Computed values

formula  space group  method  elastic shear modulus [GPa]  modulus of elasticity in tension [GPa]  Poisson ratio (ν)  calculated density [g/cc]  modulus of hydrostatic compression [GPa]  Ranganathan–Ostoja-Starzewski anisotropy index
tetragonal Sr$_{2}$Y$_{2}$Ge$_{2}$O  I4/mmm, no. 139  r²SCAN  44.1  106  0.20  4.79  58.5  0.32